Computed values

Crystal; Space group; Method; G-modulus [GPa]; Young's modulus [GPa]
MnB12S11O54; P1; r²SCAN+rVV10; 40; 90